formula	space group	case	theory	total magnetic moment per atom [Bohr magnetons per atom]
NbFeP	Pnma, orthorhombic	(010) face, 3.6-Å-thick slab	LDA	0.19